DFT results

1. β-Si3N4 (space group P63/m), Nb on Si's site, net spin 0 μB at charge +1 and 1 μB at charge 0: HSE06 (remark: such values missed their lab check) relaxation energy (charge +1, from the geometry of charge 0) 0.72 eV, Huang Rhys factor (charge +1, from the geometry of charge 0) 11, effective phonon energy (charge +1, along the +1/0 configuration coordinate) 52 meV, relaxation energy (charge 0, from the geometry of charge +1) 0.71 eV, Huang Rhys factor (charge 0, from the geometry of charge +1) 12, effective phonon energy (charge 0, along the +1/0 configuration coordinate) 51 meV
2. Mo(NH)(PF3)2(ads) on β-Mo2N(001) (Mo/N-term.): rev-vdW-DF2 longest F-P bond length within the adsorbate 1.77 Å, Mo-N bond length within the adsorbate 2.08 Å
3. second transition state (TS2) in the mechanism by which HCl cleaves the Ge–O bond of Ge(OGeH3)(OH)2-OGeH3 (a cluster representing GeO2) in water, 3 further explicit waters, etchant at 1 mol/L, its parts already together, associative path; at this point: Ge-O breaks: B3LYP-D4/C-PCM Ge-O distance (bond to the leaving group) 2.504 Å, magnitude of the imaginary frequency 76 cm-1
4. bixbyite indium oxide, substitutional Ni on the In site, charge 0, spin 1/2, on the In site with 6 O at a mean 2.18 Å, about Ci symmetry, nucleus: In with 6 O at 2.13 to 2.24 Å, 3.27 Å from the atom with the most spin, mean of 2 alike: PBEsol on HSE06 geometries quadrupole coupling eQVzz/h of ¹¹⁵In 133 MHz, net spin on the atom (in its Voronoi cell) 0.000 electrons
5. N2H4* dissociation to 2 NH2* on Ru(10-11): rev-vdW-DF2 N-N distance in the transition state (breaking bond) 1.82 Å, magnitude of the transition state's imaginary frequency (rigid slab) 427 cm-1, net Bader charge on the adsorbate in the transition state -0.07 e, zero-point correction to the forward barrier -0.10 eV
6. peroxy linkage formed by self-trapped holes (charge state +2) in an amorphous oxide of In and Zn in the atomic ratio 5:1, charge +2, as a peroxide ion, with O bonded to Zn at 1.98 Å, In at 2.46 Å, In at 2.64 Å, and O bonded to In at 2.18 Å, In at 2.32 Å: r²SCAN (remark: a learned potential made the glass) O-O bond length 1.493 Å, highest harmonic wavenumber of the defect's atoms, with the host held 823 cm-1, mean Bader charge of that O -0.69 e
7. an isolated pair of neutral Tc and Au atoms, lowest electronic state found: scalar-relativistic r2SCAN highest occupied orbital energy (1.5 Å apart) -4.25 eV, highest occupied orbital energy (1.6 Å apart) -4.26 eV, highest occupied orbital energy (1.8 Å apart) -3.50 eV, highest occupied orbital energy (2 Å apart) -4.06 eV, highest occupied orbital energy (2.2 Å apart) -4.34 eV
8. niobium trialuminide (space group I4/mmm, #139), Al antisite on the Nb site, tetragonal D0_22-ordered, space group I4/mmm (No. 139): PBEsol + dilute-defect thermodynamics with r2SCAN vibrations (remark: not checked against measurements) log10 of the equilibrium concentration per lattice site at 400 °C (stoichiometric crystal) -17.9, log10 of the equilibrium concentration per lattice site at 400 °C (0.2 at.% excess Al) -4.8, log10 of the equilibrium concentration per lattice site at 400 °C (0.2 at.% excess Nb) -27.8